Task: estimate the transition-state theory on optB88-vdW//r2SCAN+rVV10 result for the reaction Ru(EtCp)(NC4H4) → Ru(EtCp)* + NC4H4* (Ru(EtCp)(NC4H4) = (ethylcyclopentadienyl)(pyrrolyl)ruthenium) at a full inhibitor layer of acetic acid (bound by AcOH → C2H3O2* + ½ H2; 5.6 per nm²) on bare TiN(100) surface (supercell area 1.78 nm², p<sub>gas</sub> = 10 Pa) (remark: not checked against measurements; a surface atom is drawn up, over an unknown barrier; from a constrained structure, not a true saddle; its electronic state is in doubt; the final products' energy is unknown; the inhibitors move aside, over an unknown barrier; with estimated vibrations).
Answer: log10(r<sub>net</sub> / s⁻¹) per site at 150 °C, competing reactions neglected -62.6, log10(r<sub>net</sub> / s⁻¹) per site at 250 °C, competing reactions neglected -50.9 and log10(r<sub>net</sub> / s⁻¹) per site at 350 °C, competing reactions neglected -42.9

Task: estimate the transition-state theory on rev-vdW-DF2//r2SCAN+rVV10 result for the reaction Hf(NEtMe)4 → HfC12H32N4(H)* (in which the surface's O-H bond parts, with what it took from the surface in brackets; Hf(NEtMe)4 = tetrakis(ethylmethylamido)hafnium) at a full inhibitor layer of (dimethylamino)trimethylsilane (bound by SiMe3(NMe2) + H* → SiC3H9* + C2H7N; 2.5 per nm²) on a-HfO<sub>2</sub> (6.7 OH/nm²) (supercell area 1.19 nm², p<sub>gas</sub> = 10 Pa) (remark: not checked against measurements; a product has no bond to the surface, and might desorb; an unconfirmed saddle; one patch of a glass that a learned potential made; the product can fall back, so it assumes a further step that takes 1 s; with estimated vibrations).
Answer: log10(r<sub>net</sub> / s⁻¹) per site at 150 °C, competing reactions neglected -15.5, log10(r<sub>net</sub> / s⁻¹) per site at 250 °C, competing reactions neglected -16.1 and log10(r<sub>net</sub> / s⁻¹) per site at 350 °C, competing reactions neglected -16.4

Task: estimate the transition-state theory on optB88-vdW//r2SCAN+rVV10 result for the reaction N-H* + Hf(MeCp)2Me(OMe) → N-Hf(MeCp)2(OMe)* + CH4 (Hf(MeCp)2Me(OMe) = methoxo(methyl)bis(methylcyclopentadienyl)hafnium) on NH<sub>2</sub>-functionalized α-cristobalite SiO<sub>2</sub>(101) (4.9 groups nm⁻²) (supercell area 1.63 nm², p<sub>gas</sub> = 10 Pa) (remark: r2SCAN+rVV10 missed its lab check on sticking probabilities; the slab has a lower form; the surface is metastable, as it has a lower form; with estimated vibrations).
Answer: log10(r<sub>net</sub> / s⁻¹) per site at 150 °C, competing reactions neglected -7.2, log10(r<sub>net</sub> / s⁻¹) per site at 250 °C, competing reactions neglected -6.7, log10(r<sub>net</sub> / s⁻¹) per site at 350 °C, competing reactions neglected -6.3 and log10(r<sub>net</sub> / s⁻¹) per site at 450 °C, competing reactions neglected -6.0

Q: What does transition-state theory on rev-vdW-DF2//r2SCAN+rVV10 give for the reaction O-H* + MoO2Cl2 → O-MoO2Cl* + HCl at a full inhibitor layer of (dimethylamino)dimethyl(octyl)silane (bound by SiMe2(nOct)(NMe2) + H* → SiC10H23* + C2H7N; 2.7 per nm²) on a-Al<sub>2</sub>O<sub>3</sub> (7.2 OH/nm²) (supercell area 1.11 nm², p<sub>gas</sub> = 10 Pa) (remark: not checked against measurements; an unconfirmed saddle; one patch of a glass that a learned potential made; the slab has a lower form; with estimated vibrations)?
A: The log10(r<sub>net</sub> / s⁻¹) per site at 250 °C, competing reactions neglected is -10.5, the log10(r<sub>net</sub> / s⁻¹) per site at 400 °C, competing reactions neglected is -8.6 and the log10(r<sub>net</sub> / s⁻¹) per site at 550 °C, competing reactions neglected is -7.3.

Q: What does transition-state theory on optB88-vdW//r2SCAN+rVV10 give for the reaction [C8H17S]* + Ru(tmm)(CO)3 → [C8H17S]Ru(tmm)(CO)2* + CO (Ru(tmm)(CO)3 = tricarbonyl(trimethylenemethane)ruthenium) at a full inhibitor layer of 1-octanethiol (bound by OctSH → C8H17S* + ½ H2; 6.1 per nm²), less one molecule per cell, on Cu(111) (clean surface) (supercell area 1.48 nm², p<sub>gas</sub> = 10 Pa) (remark: not checked against measurements; a structure isn't fully relaxed; from a constrained structure, not a true saddle; other bonds change too; the final products' energy is unknown; with estimated vibrations)?
A: The log10(r<sub>net</sub> / s⁻¹) per site at 150 °C, competing reactions neglected is -32.7, the log10(r<sub>net</sub> / s⁻¹) per site at 250 °C, competing reactions neglected is -26.7 and the log10(r<sub>net</sub> / s⁻¹) per site at 350 °C, competing reactions neglected is -22.5.

Q: What does transition-state theory on r2SCAN+rVV10 give for the reaction Mo(NtBu)2(NMe2)* + H2 → MoH(NtBu)2* + HNMe2 (with further changes of bonds) on a-TiO<sub>2</sub> with chemisorbed Mo(NtBu)2(NMe2) (OH: 4.1 nm⁻², bound through O, formed from Mo(NtBu)2(NMe2)2 + O-H* with HNMe2 released) (supercell area 1.46 nm², p<sub>gas</sub> = 10 Pa) (remark: not checked against measurements; one patch of a glass that a learned potential made; other bonds change too; the precursor's own reaction is doubtful)?
A: The log10(r<sub>net</sub> / s⁻¹) per site at 150 °C, competing reactions neglected is -2.1, the log10(r<sub>net</sub> / s⁻¹) per site at 250 °C, competing reactions neglected is -1.4, the log10(r<sub>net</sub> / s⁻¹) per site at 350 °C, competing reactions neglected is -0.8 and the log10(r<sub>net</sub> / s⁻¹) per site at 450 °C, competing reactions neglected is -0.4.

Q: What does transition-state theory on rev-vdW-DF2//r2SCAN+rVV10 give for the reaction [C4H9S]* + W(CO)6 → [C4H9S]W(CO)5* + CO at a full inhibitor layer of butanethiol (bound by BuSH → C4H9S* + ½ H2; 6.1 per nm²) on W(110) (clean surface) (supercell area 1.48 nm², p<sub>gas</sub> = 10 Pa) (remark: not checked against measurements; a higher saddle may lie on the way; from a constrained structure, not a true saddle; other bonds change too; the true top may be higher; with estimated vibrations)?
A: The log10(r<sub>net</sub> / s⁻¹) per site at 150 °C, competing reactions neglected is -42.6, the log10(r<sub>net</sub> / s⁻¹) per site at 250 °C, competing reactions neglected is -35.3 and the log10(r<sub>net</sub> / s⁻¹) per site at 350 °C, competing reactions neglected is -30.2.

Q: What does transition-state theory on optB88-vdW//r2SCAN+rVV10 give for the reaction RuO4 → RuO4* (between the inhibitors) at a full inhibitor layer of 1-hexyne (bound by BuCCH → C6H9* + ½ H2; 6.3 per nm²), less one molecule per cell, on Ru(0001) (clean surface) (supercell area 1.57 nm², p<sub>gas</sub> = 10 Pa) (remark: not checked against measurements; from a constrained structure, not a true saddle; the adsorbed precursor is ionized, so this holds only at about one per cell; the top may be a constrained point on the way into the layer; with estimated vibrations)?
A: The log10(r<sub>net</sub> / s⁻¹) per site at 150 °C, competing reactions neglected is 4.3, the log10(r<sub>net</sub> / s⁻¹) per site at 250 °C, competing reactions neglected is 4.1 and the log10(r<sub>net</sub> / s⁻¹) per site at 350 °C, competing reactions neglected is 2.0.

Q: What does transition-state theory on HSE06-D3(BJ)//r2SCAN+rVV10 give for the reaction Si-H* + MoOCl4 → Si-Cl* + MoHOCl3 on Si(110), with one H on each top Si atom (1.25 nm² cell, gas at 10 Pa) (remark: r2SCAN+rVV10 missed its lab check on sticking probabilities; an electron probably moves on adsorption; its electronic state is in doubt; the path was followed in a higher electronic state; with estimated vibrations)?
A: The log10(r<sub>net</sub> / s⁻¹) per site at 150 °C, competing reactions neglected is -7.7, the log10(r<sub>net</sub> / s⁻¹) per site at 250 °C, competing reactions neglected is -6.3, the log10(r<sub>net</sub> / s⁻¹) per site at 350 °C, competing reactions neglected is -5.4 and the log10(r<sub>net</sub> / s⁻¹) per site at 450 °C, competing reactions neglected is -4.7.

Task: estimate the transition-state theory on r2SCAN+rVV10 result for the reaction MoH(C5H5)2* + H2 → MoH2(C5H5)* + CpH on β-Si3N4(0001) with 6.0 OH and 6.0 NH per nm², carrying the product of O-H* + MoCp2H2 → O-MoH(C5H5)2* + H2 (1.50 nm² cell, gas at 10 Pa) (remark: not checked against measurements; the slab has a lower form; with estimated vibrations).
Answer: log10(r<sub>net</sub> / s⁻¹) per site at 150 °C, competing reactions neglected -22.0, log10(r<sub>net</sub> / s⁻¹) per site at 250 °C, competing reactions neglected -17.4, log10(r<sub>net</sub> / s⁻¹) per site at 350 °C, competing reactions neglected -14.2 and log10(r<sub>net</sub> / s⁻¹) per site at 450 °C, competing reactions neglected -11.9